DFT results

[r2SCAN+rVV10] Ag3VS4 (I-42m, tetragonal): heat of formation = -0.46 eV/atom
[a learned potential, on slabs that it relaxed and DFT didn't] MgSi24As28 (C2/m, monoclinic): ⟨γ⟩_Wulff (MLIP-relaxed slabs, not DFT-relaxed) = 0.43 J/m^2, fractional contribution of the dominant facet family to the Wulff surface area, using MLFF-relaxed rather than DFT-relaxed slabs = 33 %, flatness of the equilibrium crystal shape from slabs relaxed with a machine-learning potential rather than DFT = 1.67, equilibrium morphology elongation (slabs optimised with an ML potential, not with DFT) = 2.5, ECS sphericity from MLFF-relaxed slabs without DFT relaxation = 0.72
[DFT (r2SCAN)] Ba2Sr4Cr2Ge3WO18 (P-3m1, trigonal): computed direct band gap = 1.82 eV
[DFT (r2SCAN)] Ni4Pd (Immm, orthorhombic): heat of formation = 0.04 eV/atom
[DFT (r2SCAN)] MgZr12Al3 (P4/mmm, tetragonal): heat of formation = -0.22 eV/atom
[r2SCAN+rVV10] CuHgBeAlTe4 (I-4, tetragonal): computed direct band gap = 1.31 eV
[hybrid DFT (HSE06)] Be3ReO2(OH)N2 (Pm): computed band gap = 2.01 eV
[DFT (r2SCAN)] LiFe2Ir4Ga (I41/amd): mean atomic volume = 13.2 Å^3/atom
[r2SCAN+rVV10] LiMg3IrPtGa2 (P3m1, trigonal): theoretical density = 7.47 g/cm^3, decomposition energy ΔEd (compound minus competing phases) = 28 meV per atom, cohesive energy = 3.92 eV/atom, DOS at EF = 0.47 per eV per atom
[DFT (r2SCAN)] Ra4CuAsS3 (P63/mmc, hexagonal): modulus of rigidity = 24 GPa, Young modulus = 61 GPa
[DFT (r2SCAN)] Zr2Be2C3 (R-3m): modulus of rigidity = 188 GPa, Young modulus = 440 GPa
[SCAN] Ba2AcSF5 (P4/nmm, tetragonal), interstitial He (remark: in a cell of 36 atoms): interstitial helium binding energy = -0.10 eV, ΔV_rel(He_i) = 1.4 Å3
[DFT (r2SCAN)] Ba3Ti2O7 (001) (I4/mmm, tetragonal): E_surf = 0.40 J/m^2
[DFT (r2SCAN)] Nb2SiBAs2 (P-4m2, tetragonal): modulus of rigidity = 122 GPa, Young modulus = 297 GPa
[r2SCAN+rVV10] Ca4PBr5 (P21/m, monoclinic): mean atomic volume = 30.3 Å^3/atom
[DFT (r2SCAN)] CsSc3Th2S6 (P-3m1): modulus of rigidity = 44 GPa, Young modulus = 112 GPa